Computed values

crystal; space group; theory; result; experimental value
I; Cmcm; MN15; "theoretical widest band gap in the vicinity of the Fermi level 3.678 eV; theoretical HOMO-LUMO gap 3.678 eV"; I (Cmce): band gap 1.25 eV
rhombohedral BiInRb2Cl6; R3; DFT (PBEsol); formation energy per atom -1.41 eV atom⁻¹; -
tetragonal Fe2ErB2; I4/mmm; DFT (PBEsol); net magnetic moment μ 0.80 μ_B/atom; -
tetragonal RuCeAsO; P4/nmm; hybrid DFT (HSE06); net magnetic moment μ 0.26 μ_B/atom; -